Calculated properties

With r²SCAN, we obtain for rubidium cesium gold arsenide (RbCsAu4As2) [F222] a calculated bandgap energy of 1.2 eV.
With r²SCAN+D4, we obtain for the neutral copper self-interstitial in copper fluoride (CuF3) [Im-3] (32-atom cell, F-rich) a formation energy of 3.1 eV.
Calculations on Nb substituting for Al (6-fold site) in Pt2Al3 [P-3m1] (1 in 18) with HSE06 yield an energy of substitution of 2.5 eV.
Calculations on the (11-20) facet of pilsenite (Bi4Te3) [R-3m] (6.7 Å film) with r²SCAN yield a workfunction of 4.4 eV.
With PBEsol, we obtain for Br substituting for Si (6-fold site) in Fe3Al2Si3 [P-1] (1 in 12) a M_tot per cell of 1 Bohr magnetons and a highest spin magnetic moment among all atomic sites of 0.686 Bohr magnetons.
Calculations on the (010) facet of double perovskite La2ZnPtO6 (5.7 Å film) with r²SCAN+D3(BJ) yield a workfunction of 5.1 eV.
Calculations on substitutional carbon on the selenium site (site 2 of 2) in 4H(b)-TaSe2 (1 in 24) with r²SCAN+D3(BJ) yield a N(E) within ~0.4 eV of E_F of 0.482 states/eV per atom.
Calculations on a sheet of MgPSe3 [R-3] (1 layer) with r²SCAN+D3(BJ) yield a calculated bandgap energy of 2.5 eV.
With LDA, we obtain for intermetallic Pt5Ni [Pm] a N(E) within ~0.4 eV of E_F of 1.687 states/eV per atom, a spin polarization near the Fermi level of -16.04 % and a highest spin magnetic moment among all atomic sites of 0.648 Bohr magnetons.
Calculations on substitutional manganese on the zinc site in ZnGeO3 ilmenite (1 in 8) with r²SCAN+rVV10 yield a M_tot per cell of 5 Bohr magnetons and a highest spin magnetic moment among all atomic sites of 4.280 Bohr magnetons.
With rVV10, we obtain for the neutral vanadium self-interstitial in Mo3VS6Se2 [Cm] (24-atom cell) (remark: doubtful: the cells may differ in a second way, such as a distortion that only some of them made, so their differences needn't come from the stated change) a N(E) within ~0.4 eV of E_F of 0.297 states/eV per atom.
With r²SCAN, we obtain for the (100) facet of intermetallic Au6Ag2Zn3 [C2/m] (13.9 Å film) a surface energy of 1.0 J/m2.